First-principles data

DFT (r2SCAN) predicts that Li3NiCr3S8 (R-3m) has a net magnetic moment μ of 0.00 μB/atom.
DFT (r2SCAN) gives Sr2Ca2IrO6 (C2) a ⟨q_Bader⟩(Sr) of 1.58 e, a ⟨q_Bader⟩(Ca) of 1.54 e, a ⟨q_Bader⟩(Ir) of 1.59 e and a ⟨q_Bader⟩(O) of -1.31 e.